r2SCAN+rVV10 on rev-vdW-DF2 geometries run on bare RuAl(110), ordered monolayer of the phosphonic acid C6H2F5O3P (R-PO(OH)2 → RPO3H* + ½ H2, R = pentafluorophenyl) (remark: not checked against measurements; r2SCAN+rVV10's magnetism here may be an artefact; a small difference, which magnifies errors) finished: reaction energy ΔEr per molecule inserted into the monolayer (from 2.66 to 3.19 molecules/nm², negative if downhill) = -3.6 eV, reaction energy ΔEr per molecule inserted into the monolayer (from 3.19 to 3.99 molecules/nm², negative if downhill) = -2.6 eV
r2SCAN on r2SCAN+rVV10 geometries run on hydroxyl-terminated wurtzite ZnO(0001) with bridging OH at a surface density of 5.6 nm⁻², C atom (in CH4GaO; bonded to 3 H and Ga) of the adsorbed product of the step O-GaMe2* + H2O → O-GaMe(OH)* + CH4 (earlier: GaMe3 binds at O-H and loses Me as CH4), adsorbate coverage of 0.92 per nm² (remark: the slab has an unscreened polarization field; the product may have lower forms) finished: Q_Bader of C (ground state) = -0.38 e, final-state Bader charge of C, including the core-hole charge = -1.21 e, number of electrons gained by the adsorbate on core-hole formation from Bader analysis, which overestimates the charge transfer = 0.23
r2SCAN ΔSCF on r2SCAN+rVV10 geometries run on adsorbate-free β-Si₃N₄(0001), surface Si atom (bonded to 3 N, and to O of the adsorbate; 0.2 Å below the adsorbate-free surface's top heavy atom) beside reacted Mo(CO)6 (split into C5MoO5 (on N and Si) and CO (on N and Si)), adsorbate coverage of 0.67 per nm² (remark: its lab check passed, but had no case like this; the surface is metastable, as it has a lower form; other products may be lower) finished: Si 2p3/2 core-level binding energy (CLBE, from the surface's pre-adsorption vacuum level, aligned to one measured peak) = 108.05 eV, Si 2p3/2 core-level shift with respect to the substrate line = 1.24 eV, initial-state contribution to the Si 2p3/2 core-level shift relative to the substrate peak = 1.20 eV, Si 2p3/2 core-level shift from the substrate line (final-state part only) = 0.04 eV
PBEsol on HSE06 geometries run on quartz (SiO₂) (P3₂21), complex formed by S at the O position and S at the O position, charge +1, spin 1/2, about C2 symmetry, nucleus: O with 2 Si at 1.61 to 1.62 Å, 3.38 Å from the atom with the most spin, mean of 2 alike finished: Fermi contact hyperfine coupling a_iso of ¹⁷O = -2.96 MHz, A_dip(¹⁷O) (A∥ = A_iso + 2A_dip) = -0.93 MHz, CQ(¹⁷O) = -5.09 MHz, integrated spin magnetization in the atom's Voronoi volume = 0.008 electrons